Computed values

bare, unpassivated (1̄11) surface of the monoclinic polymorph of HfO₂, Cl atom (bonded to 3 Hf of the surface) of the adsorbed product of the step HfCl3* → HfCl2* + Cl* (earlier: HfCl4 dissociates at its bond to Cl), areal coverage of 0.76 per square nanometer
functional: r2SCAN on r2SCAN+rVV10 geometries
remark: the product may have lower forms
Cl Bader charge (ground state): -0.68 e
Bader charge on Cl in the core-hole state, including the charge of the hole: 0.03 e
Bader electron gain ΔN of the adsorbate in response to core ionization (overestimates the transferred charge): 0.23